First-principles data

crystal & symmetry & functional & ΔH$_f$ [eV/atom] & observed \\
\hline
Cs$_2$SiF$_6$ & Fm-3m & DFT (r2SCAN) & -3.43 & formation enthalpy -2801 kJ/mol (298 K) \\